Simulation summary

* HfZrO4 (I41/a), (110) surface, 7.1 Å film: DFT (PBEsol) theoretical smallest valence-to-conduction band gap at the same k-point 3.615 eV